Calculated properties

* CH2C(CH2)CHO adsorbed on Ru(0001): rev-vdW-DF2 shortest C–Ru bond length between adsorbate and surface 2.12 Å, shortest O–Ru bond length between adsorbate and surface 2.15 Å, d_max(C-C) within the adsorbate 1.47 Å, C-O bond length of the adsorbed species 1.38 Å